DFT results

Crystal & Symmetry & System & Method & Remark & Nearest-neighbor distance averaged over all atoms [Å] & Distance between the top and bottom atomic planes of the slab [Å] & Minimum nearest-neighbour distance [Å] \\
\hline
BaPbSO₆ (110) surface & F4̄3m, cubic & 5.9-Å-thick slab & GGA-PBE & doubtful: the cells may differ in a second way, such as a distortion that only some of them made, so their differences needn't come from the stated change & 1.844 & 4.212 & 1.624 \\